Computed values

ordered Si0.375Ge0.625 (Pm) by PBE → formation energy from the elements 0.03 eV atom⁻¹